{"compound": "TiAgCuSn", "space_group": "F-43m", "method": "SCAN", "density of states within about 0.2 eV of the Fermi level [states/eV per atom]": 0.643, "mean Fermi velocity [10⁵ m/s]": 3.172}
{"compound": "NaScTe2", "space_group": "P63/mmc", "method": "r2SCAN", "static dielectric constant": 17.2}
{"compound": "MgZn3O4", "space_group": "Pm", "method": "r2SCAN", "mean distance from the O site to its 4 nearest neighbours [Å]": 1.973}
{"compound": "Ba2Li3Ge", "space_group": "R-3m", "method": "AM05", "density of states within about 0.2 eV of the Fermi level [states/eV per atom]": 1.086}
{"compound": "ScAlCO", "space_group": "P63mc", "system": "+1.6% uniaxial strain along [1-100], other dimensions held", "method": "DD-RSH-CAM", "calculated band gap [eV]": 2.40}
{"compound": "ordered CaSe0.5Te0.5", "space_group": "P4/mmm", "method": "rSCAN", "energy relative to the R-3m structure [meV/atom]": 27.64}
{"compound": "CsRbZn2P2", "space_group": "P-3m1", "method": "PBEsol", "remark": "doubtful", "mean electronic relative permittivity": 8.604, "mean lattice thermal conductivity at 300 K [W/(m K)]": 3.410, "lattice thermal conductivity across the c axis at 300 K [W/(m K)]": 4.440, "lattice thermal conductivity along the c axis at 300 K [W/(m K)]": 1.350, "mean lattice thermal conductivity at 300 K with a single isotope of each element [W/(m K)]": 3.525, "long-wavelength refractive index (mean over directions)": 2.933}
{"compound": "Pb2Cd2SeSTe2", "space_group": "Pm", "method": "LDA", "volume [Å³/atom]": 26.2}